{"compound": "W", "system": "diffusion of the Ru_W-Va_W complex, path: the lowest for long-range travel", "method": "r2SCAN", "remark": "the same calculation in PBEsol missed its lab check", "activation volume for migration (positive when the barrier increases with pressure) [Å³]": 0.5, "strain derivative of the migration barrier for biaxial strain in the (110) plane (tensile positive), minimum over orientations [meV/%]": -87, "maximum ∂E_m/∂ε_biax over orientations, (110) plane, tensile strain positive [meV/%]": 37, "minimum strain derivative of the migration barrier over orientations, uniaxial stress along [100] (tensile strain positive) [meV/%]": -24, "highest change in migration barrier per unit tensile strain over all orientations, uniaxial stress along [100] [meV/%]": 5}
{"compound": "gas-phase reaction ZnMe2 + H2O → ZnMe(OH) + CH4", "method": "transition-state theory on CCSD(T)//PBE0-D3(BJ)", "remark": "not checked against measurements; the barrier from the reactants' complex may be much higher", "log10 of the pseudo-first-order rate constant in s⁻¹ at 100 Pa of co-reactant and 200 °C": -5.0, "log10 of the pseudo-first-order rate constant in s⁻¹ at 100 Pa of co-reactant and 300 °C": -3.5, "log10 of the pseudo-first-order rate constant in s⁻¹ at 100 Pa of co-reactant and 400 °C": -2.3}
{"compound": "polar orthorhombic (Pca21) ZrO2 with Se on 1.56% of the anion sites", "system": "stress-free, Zr32O63Se cell", "method": "r²SCAN+rVV10", "average volume per cation [Å³]": 34.29, "average anion off-centering along the polar direction, relative to the fluorite sites [Å]": 0.306}
{"compound": "gas-phase reaction WF6 + cyclo[OSiH2OSiH2] → W(OSiH2OSiH2F)F5", "system": "second reactant: a molecular model of a siloxane ring of two Si; surface modeled: silica", "method": "transition-state theory with Eckart tunneling on ωB97M-V//ωB97X-D3(BJ)", "remark": "not checked against measurements; overstated, as the saddle lies below the reactants", "log10 k at 100 °C (high-pressure limit, k in cm³ molecule⁻¹ s⁻¹)": -14.0, "log10 k at 200 °C (high-pressure limit, k in cm³ molecule⁻¹ s⁻¹)": -14.1, "log10 k at 300 °C (high-pressure limit, k in cm³ molecule⁻¹ s⁻¹)": -14.1, "log10 k at 400 °C (high-pressure limit, k in cm³ molecule⁻¹ s⁻¹)": -14.1}
{"compound": "transition state of the gas-phase protolysis Rh(cod)Cp + CH3OH → Rh(CH3O)(cod) + CpH", "system": "singlet path; cod: 1,5-cyclooctadiene", "method": "ωB97X-D3(BJ)", "H-C distance (forming bond) [Å]": 1.25, "Mayer bond order of the developing hydrogen–carbon bond": 0.63}
{"compound": "clean Mo(110) compared with amorphous SiO2 with an OH density of 4.1 nm⁻²", "system": "initial uptake of MoO2Cl2 after the inhibitor bis(dimethylamino)dimethylsilane (100 Pa; a full layer wherever it stays), precursor at 10 Pa", "method": "transition-state theory on rev-vdW-DF2//r²SCAN+rVV10 (no better than guessing on published processes)", "remark": "this method missed its lab check on sticking probabilities; first steps on ideal surfaces, not a film's selectivity; one patch of a glass that a learned potential made; the slab has a lower form; this approach missed its lab check on selectivity; uptake on Mo(110) is rough", "log10 of the uptake rate ratio of Mo(110) to SiO2 at 250 °C": 6.5}
{"compound": "TiF4 adsorbed on Al-terminated Al3Ti(110)", "method": "rev-vdW-DF2", "shortest bond between an Ti atom of the adsorbate and an Ti atom of the surface [Å]": 2.65, "shortest Ti-Al distance (adsorbate Ti, surface Al) [Å]": 2.87, "shortest F-Al distance (adsorbate F, surface Al) [Å]": 1.87, "Ti–F bond length in the adsorbate [Å]": 2.00}
{"compound": "amorphous SiO2 surface with an OH density of 4.1 nm⁻²", "system": "reaction O-H* + Hf(NMe2)4 → O-Hf(NMe2)3* + HNMe2 (Hf(NMe2)4 = tetrakis(dimethylamido)hafnium) at a full inhibitor layer of trimethoxy(phenyl)silane (bound by SiPh(OMe)3 + H* → SiC8H11O2* + CH4O; 2.1 per nm²), less one molecule per cell,, 1.45 nm² cell", "method": "HSE06-D3(BJ)//r²SCAN+rVV10", "remark": "not checked against measurements; a higher saddle may lie on the way; an unconfirmed saddle; one patch of a glass that a learned potential made; the reference layer relaxed to a lower form; the slab has a lower form", "ΔE_TS (vs. separated reactants) [eV]": -0.83, "activation energy E_a referenced to the adsorbed state [eV]": 0.31}